Computed values

* WVTi2 (space group Fm-3m): optPBE-vdW N(E) within ~0.2 eV of E_F 1.604 states/eV per atom, ⟨v_F⟩ 3.085 10⁵ m/s, DOS spin polarization near E_F -13.71 %, maximum local spin moment 1.548 μ_B
* In4PNSb2 (space group Amm2): PBEsol formation energy per atom 0.12 eV atom⁻¹
* Al5Cu4Ru (space group P4/mmm): WC (remark: doubtful: it includes the strain energy of another functional's geometry) formation energy per atom -0.32 eV atom⁻¹
* InIrRhTi (space group F-43m): r2SCAN formation energy per atom -0.68 eV atom⁻¹
* Pd3Mn (space group Pm-3m), in the unit cell of MnNi3: HSE06 N(E) within ~0.2 eV of E_F 0.393 states/eV per atom, DOS spin polarization near E_F -52.21 %, maximum local spin moment 4.109 μ_B [measured: unstrained Pd3Mn (tetragonal, I4/mmm): ordered moment = 4.1 μB (for Mn, 77 K)]
* V2MnIr2Ru (space group I4mm): PET-OMat-S (machine-learned potential) (remark: doubtful: the cell and its end members may not have kept one structure) mixing enthalpy with respect to P4/mmm V2MnRu3 and P4/mmm V2MnIr3 -7.236 meV per atom
* Sn2AuPd (space group P-3m1): r2SCAN formation energy per atom -0.33 eV atom⁻¹
* Sn2CoI6 (space group C2/m), in the unit cell of CoPb2I6: M08-SO calculated band gap 4.53 eV
* BiRbCl3F (space group Cm): AM05 formation energy per atom -1.67 eV atom⁻¹
* ordered In0.5Al0.5GaO3 (space group Cm): PBEsol (remark: without LO-TO splitting) maximum zone-center phonon frequency (no LO-TO splitting) 728 1/cm
* AuAg2Pd6Mg3 (space group C2/m), under biaxial strain of +1.6% in the (001) plane: AM05 N(E) within ~0.4 eV of E_F 0.404 states/eV per atom
* NaH3N3C3O3Cl (space group R3m), under biaxial strain of -2.25% in the (0001) plane, other dimensions fixed: GW (G0W0@HSE06) (remark: doubtful: the step to a band edge, which was taken from another method's bands, may not hold here) calculated minimum direct band gap 8.972 eV
* KScTe2 (space group R3m): r2SCAN cell volume per atom 36.0 Å^3/atom
* NbMo2C (space group Cmcm): PET-MAD-S 1.6 (machine-learned potential) cell volume per atom 13.5 Å^3/atom
* Ga3NP2 (space group P63mc): PET-MAD-S 1.6 (machine-learned potential) formation energy per atom -0.33 eV atom⁻¹
* TaTl3Te4 (space group I-43m): DD-RSH-CAM calculated minimum direct band gap 1.819 eV
* V2WTaC4 (space group P2/m): PET-OMat-S (machine-learned potential) (remark: without LO-TO splitting) maximum zone-center phonon frequency (no LO-TO splitting) 703 1/cm
* Ru2WNbTa2 (space group Cmmm): HSE06 (remark: without LO-TO splitting) maximum zone-center phonon frequency (no LO-TO splitting) 243 1/cm
* SnInAgS4 (space group I-4): LDA (remark: without LO-TO splitting) maximum zone-center phonon frequency (no LO-TO splitting) 343 1/cm
* Al2S3 (space group R-3): r2SCAN (remark: without LO-TO splitting) maximum zone-center phonon frequency (no LO-TO splitting) 457 1/cm
* Ag4NaCl5 (space group I4/mmm): r2SCAN+D4 (remark: without LO-TO splitting) maximum zone-center phonon frequency (no LO-TO splitting) 203 1/cm
* ZnSr4S5 (space group I4/mmm): PBEsol (remark: without LO-TO splitting) maximum zone-center phonon frequency (no LO-TO splitting) 370 1/cm
* V2CuAl (space group P4/mmm): AM05 calculated band gap 0.00 eV
* CrMoVW (space group P4mm): RPA@r2SCAN mixing enthalpy with respect to P4mm WMo2Cr and P4mm WV2Cr -55.96 meV per atom